With r2SCAN meta-GGA, we obtain for FrLa(CO₃)₂ in C2/c a mn* at 5° to the bc-plane normal of 1.5 m_0, an effective mass of electrons along the crystallographic b axis of 3.7 m_0 and a conduction-band effective mass at 5° from the c axis of 4.0 m_0. With r2SCAN+U, we obtain for Ba2Eu2Cu2Ti2O11 in P4/mmm a magnitude of the Cu quadrupole coupling constant of 64.2 MHz, a highest NQR transition frequency for Cu of 32.1 MHz, an electric field gradient Vzz at Ti of -3.88 ×10²¹ V/m², a η of the EFG at Ti of 0.00, a magnitude of the Ti quadrupole coupling constant of 23.2 MHz and a highest NQR transition frequency for Ti of 4.96 MHz. With r2SCAN+U, we obtain for Li4Fe3AlO8 in R-3m an energy above the ground-state hull of 34 meV atom⁻¹ and a crystal density of 4.10 g/cm^3. Calculations on Lu2TiO5 in Pnma with r2SCAN meta-GGA yield an O 2p orbital occupancy per atom of 4.9 and a barycentre of the filled part of the O 2p band referenced to the valence band edge Ev of -2.23 eV. Calculations on RbSn₃Cl₇ in C2/m with r2SCAN+rVV10 shifted to the HSE06 gap yield a long-wavelength refractive index of 2.16, an ε∞ of 4.65, a RI at 589 nm of 2.28, a birefringence Δn at long wavelengths of 0.136, a birefringence (λ = 589 nm) of 0.189 and a V-number of 12. With r2SCAN + SOC, we obtain for RbMnO₄ in Pnma a valence-band spin-splitting energy of 0.00 meV, a VB spin-splitting coefficient α of 0.00 eV Å, a spin splitting of the conduction band of 0.00 meV and a conduction-band spin-splitting constant α of 0.00 eV Å. Calculations on Ba₂PdSb₂ in C2/m with r2SCAN+rVV10 yield an average volume of barium atoms by Bader partitioning of 29.4 Å^3, an average volume of palladium atoms by Bader partitioning of 27.3 Å^3 and an average volume of antimony atoms by Bader partitioning of 40.7 Å^3. With r2SCAN meta-GGA, we obtain for Sc₂CSb in R3̄m an electric field gradient Vzz at Sc of 1.05 ×10²¹ V/m², a η of the EFG at Sc of 0.00, a magnitude of the Sc quadrupole coupling constant of 5.60 MHz, a highest NQR transition frequency for Sc of 1.20 MHz, an electric field gradient Vzz at C of 0.37 ×10²¹ V/m² and a η of the EFG at C of 0.00. Calculations on ScNiAl₄ in Cmcm with r2SCAN meta-GGA yield a C11 of 191 GPa, a C12 of 48.2 GPa, a C13 of 85.7 GPa, a C22 of 224 GPa, a C23 of 70.8 GPa and a C33 of 144 GPa. Calculations on Zr₅Al₃N in P6₃/mcm with r2SCAN meta-GGA yield a distance between the nearest zirconium and nitrogen atoms of 2.31 angstrom, a distance between nearest zirconium atoms of 2.82 angstrom and a distance between the nearest zirconium and aluminum atoms of 2.88 angstrom. With r2SCAN meta-GGA, we obtain for Pd₂AgTl in P4/mmm an imaginary part of the interband dielectric function at 3 eV of 9.1 and an imaginary part of the interband dielectric function at 5 eV of 5.5. With HSE06 hybrid DFT, we obtain for Cs₂H₂Po in C2/c a calculated smallest valence-to-conduction band separation at the same k-point of 3.41 eV, a calculated band gap in the presence of spin-orbit coupling of 2.66 eV and a calculated Eg^dir (with SOC) of 2.89 eV. With HSE06 hybrid DFT, we obtain for MoOBr₃ in P2₁/c a calculated smallest valence-to-conduction band separation at the same k-point of 1.64 eV. With r2SCAN meta-GGA, we obtain for Mo₄Rh₂Ir₃ in C2/m a distance between the nearest molybdenum and iridium atoms of 2.68 angstrom, a distance between nearest molybdenum atoms of 2.69 angstrom, a distance between the nearest molybdenum and rhodium atoms of 2.69 angstrom and a distance between the nearest rhodium and iridium atoms of 2.73 angstrom. With r2SCAN+U, we obtain for Zn₂Cr₃O₈ in P6₃mc an absolute difference between majority- and minority-spin VBM energies of 0.60 eV and an E_CBM(opposite spin) − E_CBM of 2.01 eV. Calculations on Y₃Fe₂Si₃ in Cmcm with r2SCAN meta-GGA yield a magnetic moment per atom of 0.00 Bohr magnetons per atom.